First-principles data

Mg2 Si2 Sr1 (I4/mmm); PBEsol (remark: doubtful: two programs disagree under PBEsol); ⟨ρλ⟩ (orientational average) 27.88 10⁻¹⁶ Ω m²; ρλ product along [001] 24.64 10⁻¹⁶ Ω m²
Pd1 Rh2 Ru1 (P4/mmm); PBEsol; ⟨ρλ⟩ (orientational average) 4.902 10⁻¹⁶ Ω m²; (ρλ)_ab 4.226 10⁻¹⁶ Ω m²; ρλ product along [001] 7.206 10⁻¹⁶ Ω m²; isotropic Poisson ratio (VRH) 0.271; isotropic aggregate V_P 6.168 km/s; transverse elastic wave velocity in the polycrystal 3.459 km/s
Nb1 Pd1 Zn2 (P4/mmm); PBEsol (remark: doubtful: it relaxed to a cell whose proportions differ from the given one's by over 8%); ⟨ρλ⟩ (orientational average) 12.40 10⁻¹⁶ Ω m²; (ρλ)_ab 11.01 10⁻¹⁶ Ω m²; ρλ product along [001] 16.61 10⁻¹⁶ Ω m²; isotropic Poisson ratio (VRH) 0.354; isotropic aggregate V_P 4.981 km/s; transverse elastic wave velocity in the polycrystal 2.369 km/s
S1 Sb1 Sc2 (R3̄m); PBEsol; ⟨ρλ⟩ (orientational average) 16.40 10⁻¹⁶ Ω m²; (ρλ)_ab 13.05 10⁻¹⁶ Ω m²; ρλ product along [001] 33.73 10⁻¹⁶ Ω m²; isotropic Poisson ratio (VRH) 0.258; isotropic aggregate V_P 5.595 km/s; transverse elastic wave velocity in the polycrystal 3.195 km/s
Al1 Ba1 Sr1 Zn1 (R3m); PBEsol; ⟨ρλ⟩ (orientational average) 20.61 10⁻¹⁶ Ω m²; (ρλ)_ab 17.62 10⁻¹⁶ Ω m²; ρλ product along [001] 31.24 10⁻¹⁶ Ω m²; isotropic Poisson ratio (VRH) 0.280; isotropic aggregate V_P 2.784 km/s; transverse elastic wave velocity in the polycrystal 1.540 km/s
BaRh2Si (R-3m); PBEsol; ⟨ρλ⟩ (orientational average) 17.88 10⁻¹⁶ Ω m²; (ρλ)_ab 16.73 10⁻¹⁶ Ω m²; ρλ product along [001] 20.76 10⁻¹⁶ Ω m²; isotropic Poisson ratio (VRH) 0.345; isotropic aggregate V_P 3.740 km/s; transverse elastic wave velocity in the polycrystal 1.818 km/s
Ga1 Mg1 Pd1 (P6̄m2); PBEsol; ⟨ρλ⟩ (orientational average) 12.10 10⁻¹⁶ Ω m²; (ρλ)_ab 10.13 10⁻¹⁶ Ω m²; ρλ product along [001] 19.79 10⁻¹⁶ Ω m²; isotropic Poisson ratio (VRH) 0.312; isotropic aggregate V_P 4.788 km/s; transverse elastic wave velocity in the polycrystal 2.505 km/s
Ba1 Ca1 Cu1 (I4mm); PBEsol; ⟨ρλ⟩ (orientational average) 16.42 10⁻¹⁶ Ω m²; (ρλ)_ab 15.51 10⁻¹⁶ Ω m²; ρλ product along [001] 18.58 10⁻¹⁶ Ω m²; isotropic Poisson ratio (VRH) 0.258; isotropic aggregate V_P 3.009 km/s; transverse elastic wave velocity in the polycrystal 1.718 km/s
Sc2 Zn1 Zr1 (P4/mmm); PBEsol (remark: doubtful); ⟨ρλ⟩ (orientational average) 13.32 10⁻¹⁶ Ω m²
Al1 Cu1 Ni1 Zn1 (P4mm); PBEsol; ⟨ρλ⟩ (orientational average) 7.832 10⁻¹⁶ Ω m²; (ρλ)_ab 7.701 10⁻¹⁶ Ω m²; ρλ product along [001] 8.108 10⁻¹⁶ Ω m²; isotropic Poisson ratio (VRH) 0.342
LaPt2Ga (R-3m); PBEsol; ⟨ρλ⟩ (orientational average) 12.42 10⁻¹⁶ Ω m²; (ρλ)_ab 11.01 10⁻¹⁶ Ω m²; ρλ product along [001] 16.73 10⁻¹⁶ Ω m²; isotropic Poisson ratio (VRH) 0.354; isotropic aggregate V_P 3.631 km/s; transverse elastic wave velocity in the polycrystal 1.728 km/s
La1 Ni1 Sc2 (P4/mmm); PBEsol; ⟨ρλ⟩ (orientational average) 9.741 10⁻¹⁶ Ω m²; (ρλ)_ab 7.621 10⁻¹⁶ Ω m²; ρλ product along [001] 21.96 10⁻¹⁶ Ω m²; isotropic Poisson ratio (VRH) 0.279; isotropic aggregate V_P 4.276 km/s; transverse elastic wave velocity in the polycrystal 2.367 km/s